compound & system & method & remark & result \\
\hline
α-cristobalite SiO$_2$(101) slab with single (Q3) silanols at a coverage of 4.9 nm⁻² & O atom (in Cl3H2HfO3Si; bonded to H and Hf; accepting an H bond from O; one of 2 alike) of the adsorbed product of the step Hf-O-H* + SiCl4 → Hf-O-SiCl3* + HCl (earlier: HfCl4 binds at O-H and loses Cl as HCl, then H2O replaces the grafted group's Cl with OH, releasing HCl (three times)), at a coverage of 0.61/nm² & HSE06 ΔSCF on r2SCAN+rVV10 geometries & not checked against measurements; the product may have lower forms & core-level O 1s binding-energy shift (relative to O bonded to 2 H in gaseous H2O) -2.02 eV \\
gaseous Fe(CO)(NO)2 & name: carbonyldinitrosyliron & binary-encounter-Bethe (BEB) theory on Hartree-Fock orbitals with an ωB97M-V threshold & not checked against measurements; its ionization threshold is unsure; Hartree-Fock's electronic state may differ from DFT's; spin-contaminated & total electron-impact ionization cross section at 10 eV 0.117 Å²; total electron-impact ionization cross section at 12 eV 0.401 Å²; total electron-impact ionization cross section at 15 eV 1.01 Å²; total electron-impact ionization cross section at 20 eV 2.32 Å²; total electron-impact ionization cross section at 30 eV 5.37 Å²; total electron-impact ionization cross section at 50 eV 8.66 Å² \\